formula & space group & theory & magnetisation μ$_{0M}$ [T] \\
\hline
CuNb$_2$O$_6$ (copper niobate) & C2, #5 & r2SCAN+U & 0.12 \\